Simulation summary

## amorphous In-Ga-Zn oxide (In:Ga:Zn = 1:3:2), mean spectrum of 8 random O atoms, defect-free, quenched sample 6, 1 eV broadening, energy scale calibrated to ZnO's measured peak
r2SCAN with half a core hole results
remark: such values missed their lab check; a learned potential made the glass
onset of the O K-edge absorption (where the cross-section reaches 0.25 Mb): 532.44 eV
centroid of the O K-edge absorption (over 528 to 548 eV): 539.12 eV
peak energy of the O K-edge absorption (the only peak): 535.5 eV

## amorphous Ga-Zn oxide (Ga:Zn = 2:1), random O atom, defect-free
r2SCAN with a full core hole results
remark: such values missed their lab check; a learned potential made the glass
onset of the O K-edge absorption (where the cross-section reaches 0.25 Mb, with 1 eV broadening, calibrated to ZnO's measured peak, mean over the 18 sites where it's bonded to 3 Ga): 533.03 eV
onset of the O K-edge absorption (where the cross-section reaches 0.25 Mb, with 1 eV broadening, calibrated to ZnO's measured peak, mean over the 7 sites where it's bonded to 1 Ga and 2 Zn): 532.05 eV
onset of the O K-edge absorption (where the cross-section reaches 0.25 Mb, with 1 eV broadening, calibrated to ZnO's measured peak, mean over the 4 sites where it's bonded to 1 Ga and 3 Zn): 532.65 eV
centroid of the O K-edge absorption (over 528 to 548 eV, with 1 eV broadening, calibrated to ZnO's measured peak, mean over 64 sites): 538.77 eV
centroid of the O K-edge absorption (over 528 to 548 eV, with 1 eV broadening, calibrated to ZnO's measured peak, lowest of 64 sites): 538.37 eV
centroid of the O K-edge absorption (over 528 to 548 eV, with 1 eV broadening, calibrated to ZnO's measured peak, highest of 64 sites): 539.25 eV

## amorphous gallium zinc oxide with an atomic Ga:Zn ratio of 1:1, O atom (neighbours Ga at 1.90 Å (which has 4 O), Zn at 2.01 Å (4 O), Zn at 2.07 Å (4 O), Ga at 2.11 Å (5 O)), defect-free, melt-quenched sample 2, broadened by 1 eV, energy scale aligned to the experimental peak of ZnO
r2SCAN with a full core hole results
remark: such values missed their lab check; a learned potential made the glass
onset of the O K-edge absorption (where the cross-section reaches 0.25 Mb): 532.63 eV
centroid of the O K-edge absorption (over 528 to 548 eV): 538.53 eV
peak energy of the O K-edge absorption (1st of 2 peaks): 534.3 eV
peak energy of the O K-edge absorption (2nd of 2 peaks): 537.3 eV

## amorphous multicomponent oxide with In, Ga and Zn cations in a mole ratio of 1:2:1, O atom (neighbours Ga at 1.83 Å (which has 4 O), Zn at 1.90 Å (4 O), In at 2.13 Å (5 O)), defect-free, melt-quenched sample 6, broadened by 1 eV, energy scale aligned to the experimental peak of ZnO
r2SCAN with a full core hole results
remark: such values missed their lab check; a learned potential made the glass
onset of the O K-edge absorption (where the cross-section reaches 0.25 Mb): 531.95 eV
centroid of the O K-edge absorption (over 528 to 548 eV): 538.66 eV
peak energy of the O K-edge absorption (the only peak): 537.3 eV

## am-InGaZnO$_4$, O atom (of those within 4 Å) whose 1s level changes most at an O vacancy (charge +2)
r2SCAN with a full core hole results
remark: such values missed their lab check; a learned potential made the glass; some sites include a lasting rearrangement of the glass
onset of the O K-edge absorption (where the cross-section reaches 0.25 Mb, with 1 eV broadening, calibrated to ZnO's measured peak, mean over the 11 sites where it's bonded to 1 In, 1 Ga and 2 Zn): 532.20 eV
centroid of the O K-edge absorption (over 528 to 548 eV, with 1 eV broadening, calibrated to ZnO's measured peak, mean over 71 sites): 538.46 eV
centroid of the O K-edge absorption (over 528 to 548 eV, with 1 eV broadening, calibrated to ZnO's measured peak, lowest of 71 sites): 537.96 eV
centroid of the O K-edge absorption (over 528 to 548 eV, with 1 eV broadening, calibrated to ZnO's measured peak, highest of 71 sites): 539.05 eV
scatter (1σ) of the centroid of the O K-edge absorption (over 71 sites): 0.26 eV

## amorphous indium zinc oxide with an atomic In:Zn ratio of 5:1, O atom (neighbours Zn at 2.00 Å (which has 5 O), Zn at 2.02 Å (4 O), Zn at 2.16 Å (5 O), In at 2.18 Å (5 O); 2.75 Å from the defect) at an O vacancy (charge 0; the missing O was bonded to 3 In; nearest metals In at 1.8 Å, In at 1.9 Å, In at 2.2 Å, Zn at 3.4 Å and Zn at 3.5 Å), broadening of 1 eV, energy axis shifted so the ZnO peak matches experiment
r2SCAN with a full core hole results
remark: such values missed their lab check; a learned potential made the glass; it may ionize in a larger cell; includes a lasting rearrangement of the glass
onset of the O K-edge absorption (where the cross-section reaches 0.25 Mb): 531.56 eV
centroid of the O K-edge absorption (over 528 to 548 eV): 538.27 eV
peak energy of the O K-edge absorption (1st of 3 peaks): 534.5 eV
peak energy of the O K-edge absorption (2nd of 3 peaks): 537.4 eV
peak energy of the O K-edge absorption (3rd of 3 peaks): 541.5 eV

## amorphous indium zinc oxide with an atomic In:Zn ratio of 1:5, O atom (neighbours Zn at 1.94 Å (which has 4 O), Zn at 2.04 Å (4 O), Zn at 2.05 Å (5 O), In at 2.06 Å (5 O)), defect-free, melt-quenched sample 4, broadened by 1 eV, energy scale aligned to the experimental peak of ZnO
r2SCAN with half a core hole results
remark: such values missed their lab check; a learned potential made the glass
onset of the O K-edge absorption (where the cross-section reaches 0.25 Mb): 531.38 eV
centroid of the O K-edge absorption (over 528 to 548 eV): 538.80 eV
peak energy of the O K-edge absorption (1st of 4 peaks): 532.9 eV
peak energy of the O K-edge absorption (2nd of 4 peaks): 535.3 eV
peak energy of the O K-edge absorption (3rd of 4 peaks): 537.9 eV
peak energy of the O K-edge absorption (4th of 4 peaks): 541.2 eV

## amorphous In-Ga-Zn oxide (In:Ga:Zn = 2:1:3), O atom (neighbours Ga at 1.88 Å (which has 4 O), Zn at 2.00 Å (4 O), In at 2.14 Å (5 O), In at 2.38 Å (6 O)), defect-free, quenched sample 7, 1 eV broadening, energy scale calibrated to ZnO's measured peak
LAK with a full core hole on r2SCAN geometries results
remark: such values missed their lab check; a learned potential made the glass
onset of the O K-edge absorption (where the cross-section reaches 0.25 Mb): 532.16 eV
centroid of the O K-edge absorption (over 528 to 548 eV): 538.26 eV
peak energy of the O K-edge absorption (the only peak): 537.0 eV

## amorphous multicomponent oxide with In, Ga and Zn cations in a mole ratio of 1:4:1, O atom (neighbours Ga at 1.84 Å (which has 4 O), Ga at 1.88 Å (5 O), Ga at 1.93 Å (5 O)), defect-free, melt-quenched sample 8, broadened by 1 eV, energy scale aligned to the experimental peak of ZnO
LAK with a full core hole on r2SCAN geometries results
remark: such values missed their lab check; a learned potential made the glass
onset of the O K-edge absorption (where the cross-section reaches 0.25 Mb): 533.05 eV
centroid of the O K-edge absorption (over 528 to 548 eV): 539.06 eV
peak energy of the O K-edge absorption (1st of 2 peaks): 535.5 eV
peak energy of the O K-edge absorption (2nd of 2 peaks): 539.0 eV

## amorphous In-Ga oxide (In:Ga = 1:1), O atom (neighbours Ga at 1.83 Å (which has 4 O), In at 2.03 Å (5 O), In at 2.24 Å (6 O)), defect-free, quenched sample 5, 1 eV broadening, energy scale calibrated to ZnO's measured peak
r2SCAN with half a core hole results
remark: such values missed their lab check; a learned potential made the glass
onset of the O K-edge absorption (where the cross-section reaches 0.25 Mb): 531.60 eV
centroid of the O K-edge absorption (over 528 to 548 eV): 538.67 eV
peak energy of the O K-edge absorption (1st of 3 peaks): 535.2 eV
peak energy of the O K-edge absorption (2nd of 3 peaks): 540.8 eV
peak energy of the O K-edge absorption (3rd of 3 peaks): 545.8 eV

## amorphous indium gallium oxide with an atomic In:Ga ratio of 1:2, O atom (neighbours Ga at 1.82 Å (which has 4 O), Ga at 1.85 Å (4 O), In at 2.16 Å (6 O); 3.89 Å from the defect) at an O vacancy (charge +2; the missing O was bonded to 1 In and 2 Ga; nearest metals Ga at 2.1 Å, Ga at 2.2 Å, In at 2.9 Å, In at 3.3 Å and Ga at 3.4 Å), broadening of 1 eV, energy axis shifted so the ZnO peak matches experiment
r2SCAN with a full core hole results
remark: such values missed their lab check; a learned potential made the glass
onset of the O K-edge absorption (where the cross-section reaches 0.25 Mb): 532.56 eV
centroid of the O K-edge absorption (over 528 to 548 eV): 538.72 eV
peak energy of the O K-edge absorption (1st of 4 peaks): 534.3 eV
peak energy of the O K-edge absorption (2nd of 4 peaks): 536.6 eV
peak energy of the O K-edge absorption (3rd of 4 peaks): 539.1 eV
peak energy of the O K-edge absorption (4th of 4 peaks): 540.7 eV

## amorphous multicomponent oxide with In, Ga and Zn cations in a mole ratio of 10:1:1, O atom (neighbours In at 2.16 Å (which has 6 O), In at 2.16 Å (6 O), In at 2.18 Å (6 O), In at 2.19 Å (5 O); 3.65 Å from the defect) at an O vacancy (charge +2; the missing O was bonded to 2 In and 1 Ga; nearest metals Ga at 2.1 Å, In at 2.4 Å, In at 2.4 Å, Zn at 2.9 Å and In at 3.5 Å), broadening of 1 eV, energy axis shifted so the ZnO peak matches experiment
r2SCAN with half a core hole results
remark: such values missed their lab check; a learned potential made the glass
onset of the O K-edge absorption (where the cross-section reaches 0.25 Mb): 531.55 eV
centroid of the O K-edge absorption (over 528 to 548 eV): 538.46 eV
peak energy of the O K-edge absorption (1st of 2 peaks): 533.4 eV
peak energy of the O K-edge absorption (2nd of 2 peaks): 537.0 eV

## amorphous multicomponent oxide with In, Ga and Zn cations in a mole ratio of 2:1:2, O atom (neighbours Ga at 1.91 Å (which has 5 O), In at 2.13 Å (5 O), Zn at 2.17 Å (4 O), In at 2.30 Å (6 O)), defect-free, melt-quenched sample 7, broadened by 1 eV, energy scale aligned to the experimental peak of ZnO
r2SCAN with half a core hole results
remark: such values missed their lab check; a learned potential made the glass
onset of the O K-edge absorption (where the cross-section reaches 0.25 Mb): 531.91 eV
centroid of the O K-edge absorption (over 528 to 548 eV): 538.44 eV
peak energy of the O K-edge absorption (1st of 2 peaks): 534.9 eV
peak energy of the O K-edge absorption (2nd of 2 peaks): 538.2 eV

## amorphous In-Ga oxide (In:Ga = 3:1), O atom (neighbours Ga at 1.97 Å (which has 5 O), Ga at 2.05 Å (6 O), In at 2.33 Å (6 O), In at 2.33 Å (6 O)), defect-free, quenched sample 6, 1 eV broadening, energy scale calibrated to ZnO's measured peak
r2SCAN with a full core hole results
remark: such values missed their lab check; a learned potential made the glass
onset of the O K-edge absorption (where the cross-section reaches 0.25 Mb): 531.74 eV
centroid of the O K-edge absorption (over 528 to 548 eV): 538.58 eV
peak energy of the O K-edge absorption (1st of 3 peaks): 534.9 eV
peak energy of the O K-edge absorption (2nd of 3 peaks): 537.3 eV
peak energy of the O K-edge absorption (3rd of 3 peaks): 539.9 eV

## amorphous multicomponent oxide with In, Ga and Zn cations in a mole ratio of 2:1:1, O atom (of a hydroxyl; neighbours Zn at 2.08 Å (which has 4 O), In at 2.17 Å (6 O), Zn at 2.21 Å (6 O); H at 0.972 Å; 0.97 Å from the defect) at interstitial H (charge +1; as a hydroxyl; nearest metals Zn at 2.5 Å, In at 2.6 Å, Zn at 2.7 Å, Ga at 2.9 Å and Zn at 2.9 Å), broadening of 1 eV, energy axis shifted so the ZnO peak matches experiment
LAK with a full core hole on r2SCAN geometries results
remark: such values missed their lab check; a learned potential made the glass; includes a lasting rearrangement of the glass
onset of the O K-edge absorption (where the cross-section reaches 0.25 Mb): 533.61 eV
centroid of the O K-edge absorption (over 528 to 548 eV): 538.92 eV
peak energy of the O K-edge absorption (the only peak): 535.8 eV

## amorphous indium gallium oxide with an atomic In:Ga ratio of 2:1, O atom (neighbours Ga at 1.81 Å (which has 4 O), Ga at 1.96 Å (5 O), In at 2.08 Å (6 O)), defect-free, melt-quenched sample 1, broadened by 1 eV, energy scale aligned to the experimental peak of ZnO
LAK with a full core hole on r2SCAN geometries results
remark: such values missed their lab check; a learned potential made the glass
onset of the O K-edge absorption (where the cross-section reaches 0.25 Mb): 531.99 eV
centroid of the O K-edge absorption (over 528 to 548 eV): 538.71 eV
peak energy of the O K-edge absorption (1st of 2 peaks): 533.8 eV
peak energy of the O K-edge absorption (2nd of 2 peaks): 539.9 eV